Simulation summary

1. surface-hydroxylated (-111)-oriented monoclinic HfO2 carrying 2.3 terminally bound and 2.3 bridged OH per nm², reaction Ru(tmm)(CO)3 → RuC7H6O3* (in which the surface's O-H bond parts; Ru(tmm)(CO)3 = tricarbonyl(trimethylenemethane)ruthenium) at a full inhibitor layer of (dimethylamino)trimethylsilane (bound by SiMe3(NMe2) + H* → SiC3H9* + C2H7N; 3.1 per nm²), less one molecule per cell,, 10 Pa gas pressure, 1.31 nm² cell: transition-state theory on ωB97M-V//r²SCAN+rVV10 (remark: not checked against measurements; the product can fall back, so it assumes a further step that takes 1 s; the reference layer relaxed to a lower form; with estimated vibrations) log10(net TOF / s⁻¹) at 150 °C, without competing reactions -9.6, log10(net TOF / s⁻¹) at 250 °C, without competing reactions -10.7, log10(net TOF / s⁻¹) at 350 °C, without competing reactions -11.4
2. bare W(110), reaction Ta(NtBu)(NMe2)3 → Ta(NtBu)(NMe2)2* + NMe2* (Ta(NtBu)(NMe2)3 = (tert-butylimido)tris(dimethylamido)tantalum) at a full inhibitor layer of aniline (bound by aniline → C6H6N* + ½ H2; 2.7 per nm²), less one molecule per cell,, 1.48 nm² cell, gas at 10 Pa: transition-state theory on r²SCAN+rVV10 (remark: not checked against measurements; its electronic state is in doubt; the product can fall back, so it assumes a further step that takes 1 s; with estimated vibrations) log10(net TOF / s⁻¹) at 150 °C, without competing reactions -6.0, log10(net TOF / s⁻¹) at 250 °C, without competing reactions -8.5, log10(net TOF / s⁻¹) at 350 °C, without competing reactions -10.2
3. bare TiN(100), reaction [C2H5S]* + Ru(tmm)(CO)3 → [C2H5S]Ru(tmm)(CO)2* + CO (Ru(tmm)(CO)3 = tricarbonyl(trimethylenemethane)ruthenium) at a full inhibitor layer of diethyl sulfide (bound by Et2S → C2H5S* + C2H5*; 2.2 per nm²), 1.78 nm² cell, gas at 10 Pa: transition-state theory on r²SCAN+rVV10 (remark: not checked against measurements; a higher saddle may lie on the way; an unconfirmed saddle; other bonds change too; with estimated vibrations) common logarithm of the rate coefficient for the reverse process (per second) at 250 °C 2.3
4. α-cristobalite SiO2(101) slab terminated with OCH3 at 4.9 groups/nm², reaction OMe* + MoOCl4 → MoOCl4(OMe)* (bound by one of its O in the place of that OMe), in-plane cell area 1.63 nm²: r²SCAN+rVV10 (remark: this method missed its lab check on barriers; an unconfirmed saddle) E_a from the adsorbed state 1.25 eV, TS energy relative to separated reactants 0.52 eV